{"formula": "initially bare monoclinic HfO2(-111), after replacing 1.5 O per nm² by 2 Cl each", "case": "reaction O(surface) + 2 HCl(g) → 2 Cl(surface) + H2O(g), 1.31 nm² cell", "xc": "rev-vdW-DF2//r²SCAN+rVV10", "remark": "not checked against measurements", "mean energy change of the reaction on going from zero to this coverage [eV]": -2.00, "mean differential reaction energy over the coverage step from 0.8 per nm² to this coverage [eV]": -1.92}
{"formula": "pristine GaN(10-10) after adsorption of 4.1 HF/nm²", "case": "reaction HF(g) → HF(surface, split or whole), 0.99 nm² surface cell", "xc": "rev-vdW-DF2//r²SCAN+rVV10", "remark": "not checked against measurements", "mean energy change of the reaction on going from zero to this coverage [eV]": -2.67, "mean differential reaction energy over the coverage step from 3.0 per nm² to this coverage [eV]": -2.80}
{"formula": "Si(110) terminated with 1 ML H (one per top Si atom) and loaded with 2.4 HCl/nm²", "case": "reaction HCl(g) → HCl(surface, split or whole), 1.25 nm² surface cell", "xc": "r²SCAN+rVV10", "remark": "this method missed its lab check on metals; a rebuilt layer, which a real surface needn't reach", "mean energy change of the reaction on going from zero to this coverage [eV]": -0.69, "mean differential reaction energy over the coverage step from 1.6 per nm² to this coverage [eV]": -0.69}
{"formula": "initially bare α-Al2O3(0001), after adsorbing 5.1 HBr per nm²", "case": "reaction HBr(g) → HBr(surface, split or whole), 1.37 nm² cell", "xc": "RPBE//r²SCAN+rVV10", "remark": "not checked against measurements", "mean energy change of the reaction on going from zero to this coverage [eV]": -1.56, "mean differential reaction energy over the coverage step from 2.9 per nm² to this coverage [eV]": -1.37}
{"formula": "initially bare MgO(100) with 0.7 O per nm² removed and 2 Br put in place of each", "case": "reaction O(surface) + Br2(g) → 2 Br(surface) + 1/2 O2(g), 1.41 nm² surface cell", "xc": "RPBE//r²SCAN+rVV10", "remark": "not checked against measurements", "mean energy change of the reaction on going from zero to this coverage [eV]": 0.95}
{"formula": "Al(110) + 1.1 N/nm² (adsorbed on the bare surface)", "case": "reaction N(g) → N(surface), 0.90 nm² surface cell", "xc": "rev-vdW-DF2//r²SCAN+rVV10", "remark": "r2SCAN+rVV10 missed its lab check", "mean energy change of the reaction on going from zero to this coverage [eV]": -6.41}
{"formula": "initially bare Si0.5Ge0.5(100), with buckled dimers (p(2×2)), after adsorbing 6.5 Br per nm²", "case": "reaction 1/2 Br2(g) → Br(surface), 1.23 nm² cell", "xc": "RPBE//r²SCAN+rVV10", "remark": "r2SCAN+rVV10 missed its lab check on metals; one random arrangement of the alloy", "mean energy change of the reaction on going from zero to this coverage [eV]": -1.63, "mean differential reaction energy over the coverage step from 4.9 per nm² to this coverage [eV]": -1.47}
{"formula": "rearranged OH-bearing amorphous InGaZnO4 slab with 0.9 Br atoms per nm² in place of OH", "case": "reaction OH(surface) + HBr(g) → Br(surface) + H2O(g), 1.16 nm² surface cell", "xc": "RPA@PBEsol//r²SCAN+rVV10", "remark": "not checked against measurements; one patch of a glass that a learned potential made", "mean energy change of the reaction on going from zero to this coverage [eV]": -1.04}
{"formula": "initially bare TiN(100), after adsorbing 1.4 H per nm²", "case": "reaction H(g) → H(surface), 0.71 nm² cell", "xc": "RPBE//r²SCAN+rVV10", "remark": "not checked against measurements", "mean energy change of the reaction on going from zero to this coverage [eV]": -1.95}
{"formula": "initially bare Cu(100), after adsorbing 23.7 O per nm²", "case": "reaction 1/2 O2(g) → O(surface), 1.01 nm² cell", "xc": "r²SCAN+rVV10", "remark": "this method missed its lab check; a rebuilt layer, which a real surface needn't reach; its electronic state is in doubt; r2SCAN+rVV10's magnetism here may be an artefact", "mean energy change of the reaction on going from zero to this coverage [eV]": -1.52, "mean differential reaction energy over the coverage step from 15.8 per nm² to this coverage [eV]": -1.37}
{"formula": "AlN(10-10) + 13.0 H/nm² (adsorbed on the bare surface)", "case": "reaction 1/2 H2(g) → H(surface), 0.93 nm² surface cell", "xc": "rev-vdW-DF2//r²SCAN+rVV10", "remark": "not checked against measurements", "mean energy change of the reaction on going from zero to this coverage [eV]": -0.78, "mean differential reaction energy over the coverage step from 8.6 per nm² to this coverage [eV]": -0.69}
{"formula": "initially bare InP(110), after adsorbing 5.4 H per nm²", "case": "reaction 1/2 H2(g) → H(surface), 1.47 nm² cell", "xc": "(RPA+rSE)@PBEsol//r²SCAN+rVV10", "remark": "r2SCAN+rVV10 missed its lab check on metals", "mean energy change of the reaction on going from zero to this coverage [eV]": -0.14}
{"formula": "Ni(111) + 6.4 H/nm² (adsorbed on the bare surface)", "case": "reaction 1/2 H2(g) → H(surface), 0.62 nm² surface cell", "xc": "r²SCAN+rVV10", "remark": "this method missed its lab check", "mean energy change of the reaction on going from zero to this coverage [eV]": -0.56, "mean differential reaction energy over the coverage step from 4.8 per nm² to this coverage [eV]": -0.60}
{"formula": "hydroxylated wurtzite ZnO(0001) with 5.6 bridging OH per nm², after adsorbing 3.7 HF per nm²", "case": "reaction HF(g) → HF(surface, split or whole), 1.08 nm² surface cell", "xc": "rev-vdW-DF2//r²SCAN+rVV10", "remark": "not checked against measurements; a rebuilt layer, which a real surface needn't reach; the polar slab has an unscreened field", "mean energy change of the reaction on going from zero to this coverage [eV]": -1.55, "mean differential reaction energy over the coverage step from 1.9 per nm² to this coverage [eV]": -1.45}
{"formula": "initially bare RuAl(110), after adsorbing 12.0 F per nm²", "case": "reaction F(g) → F(surface), 1.00 nm² cell", "xc": "RPBE//r²SCAN+rVV10", "remark": "r2SCAN+rVV10 missed its lab check; a rebuilt layer, which a real surface needn't reach; r2SCAN+rVV10's magnetism here may be an artefact", "mean energy change of the reaction on going from zero to this coverage [eV]": -4.74}
{"formula": "initially bare Ge(100), with buckled dimers (p(2×2)), after adsorbing 3.1 Cl per nm²", "case": "reaction Cl(g) → Cl(surface), 1.28 nm² cell", "xc": "RPBE//r²SCAN+rVV10", "remark": "r2SCAN+rVV10 missed its lab check on metals", "mean energy change of the reaction on going from zero to this coverage [eV]": -3.09}
{"formula": "hydroxylated anatase TiO2(001), with 4.7 terminal OH per nm², after replacing 3.1 OH per nm² by F", "case": "reaction OH(surface) + HF(g) → F(surface) + H2O(g), 1.28 nm² cell", "xc": "rev-vdW-DF2//r²SCAN+rVV10", "remark": "not checked against measurements; a rebuilt layer, which a real surface needn't reach", "mean energy change of the reaction on going from zero to this coverage [eV]": -0.37, "mean differential reaction energy over the coverage step from 1.6 per nm² to this coverage [eV]": -0.33}
{"formula": "F adsorbed at 15.9 nm⁻² on Ru(0001) bearing a 0.25 ML (2×2) adlayer of hcp-site O", "case": "reaction F(g) → F(surface), 1.01 nm² surface cell", "xc": "RPBE//r²SCAN+rVV10", "remark": "r2SCAN+rVV10 missed its lab check; a rebuilt layer, which a real surface needn't reach", "mean energy change of the reaction on going from zero to this coverage [eV]": -3.06}
{"formula": "pristine GaAs(110) after adsorption of 4.4 HF/nm²", "case": "reaction HF(g) → HF(surface, split or whole), 1.35 nm² surface cell", "xc": "(RPA+rSE)@PBEsol//r²SCAN+rVV10", "remark": "r2SCAN+rVV10 missed its lab check on metals", "mean energy change of the reaction on going from zero to this coverage [eV]": -1.23}
{"formula": "rearranged form of bare β-Ga2O3(010), after replacing 0.7 O per nm² by S", "case": "reaction O(surface) + H2S(g) → S(surface) + H2O(g), 1.37 nm² surface cell", "xc": "rev-vdW-DF2//r²SCAN+rVV10", "remark": "not checked against measurements", "mean energy change of the reaction on going from zero to this coverage [eV]": -1.28}
{"formula": "α-cristobalite SiO2(101) with 4.9 single silanols per nm², after adsorbing 1.2 HCl per nm²", "case": "reaction HCl(g) → HCl(surface, split or whole), 1.63 nm² cell", "xc": "r²SCAN+rVV10", "remark": "not checked against measurements", "mean energy change of the reaction on going from zero to this coverage [eV]": -0.54, "mean differential reaction energy over the coverage step from 0.6 per nm² to this coverage [eV]": -0.60}
{"formula": "Mo(100) + 20.2 Cl/nm² (adsorbed on the bare surface)", "case": "reaction Cl(g) → Cl(surface), 0.79 nm² surface cell", "xc": "RPBE//r²SCAN+rVV10", "remark": "r2SCAN+rVV10 missed its lab check; a rebuilt layer, which a real surface needn't reach; its electronic state is in doubt; r2SCAN+rVV10's magnetism here may be an artefact", "mean energy change of the reaction on going from zero to this coverage [eV]": -2.71}
{"formula": "4H-SiC(0001), with one H on each top Si atom, after adsorbing 24.4 O per nm²", "case": "reaction H2O(g) → O(surface) + H2(g), 0.98 nm² surface cell", "xc": "r²SCAN+rVV10", "remark": "this method missed its lab check on metals; a rebuilt layer, which a real surface needn't reach; on the hexagonally stacked one of this polytype's two terraces", "mean energy change of the reaction on going from zero to this coverage [eV]": -1.27}
{"formula": "monolayer MoS2, after replacing 5.7 S per nm² by F", "case": "reaction S(surface) + 1/2 F2(g) → F(surface) + 1/2 S2(g), 1.40 nm² cell", "xc": "RPBE//r²SCAN+rVV10", "remark": "not checked against measurements; a rebuilt layer, which a real surface needn't reach", "mean energy change of the reaction on going from zero to this coverage [eV]": -0.42}